Formula, System, Method, Remark, Result
Ge(100)-(2×1):F with one F per dimer atom, "etch step (*Ge)2(*GeF)GeF + Br2(g) → (*Ge)2GeBrF + *GeBrF (Br2 breaking the Ge-Ge dimer bond), computational cell spanning 1.28 nm² in the surface plane", r2SCAN+rVV10, "a state is metallic, and so sensitive to the k-mesh; its electronic state is in doubt", zero-point correction to the activation barrier (from the adsorbed state) -0.04 eV; zero-point correction to the transition-state energy (relative to the separated reactants) -0.03 eV
bare InP(110), "reaction NH3 → NH2* + H* (dissociative adsorption), 1.47 nm² cell", r2SCAN+rVV10, -, zero-point correction to the activation barrier (from the adsorbed state) -0.14 eV; zero-point correction to the transition-state energy (relative to the separated reactants) -0.04 eV; zero-point correction to the adsorption energy before reaction 0.11 eV; zero-point correction to the reaction energy (from the separated reactants to the product) -0.01 eV
"hydroxylated ZrO2(-111) of the monoclinic phase, with 4.5 bridging OH groups per nm²", "reaction O-H* + Sn(NMe2)4 → O-Sn(NMe2)3* + HNMe2 (first ligand exchange), calculated in a cell of 1.33 square nanometers", r2SCAN+rVV10, -, zero-point correction to the activation barrier (from the adsorbed state) -0.09 eV; zero-point correction to the transition-state energy (relative to the separated reactants) -0.06 eV; zero-point correction to the reaction energy (from the separated reactants to the separated products) 0.02 eV
α-cristobalite SiO2(101) surface with 4.9 single silanol groups/nm², "reaction O-WF5* + iPrOH → O-WF4(OiPr)* + HF (co-reactant's ligand exchange; following O-H* + WF6 → O-WF5* + HF; the grafted W is bonded to one O of the surface), calculated in a cell of 1.63 square nanometers", r2SCAN+rVV10, -, zero-point correction to the activation barrier (from the adsorbed state) -0.09 eV; zero-point correction to the transition-state energy (relative to the separated reactants) -0.03 eV; zero-point correction to the adsorption energy before reaction 0.06 eV; zero-point correction to the reaction energy (from the separated reactants to the separated products) -0.06 eV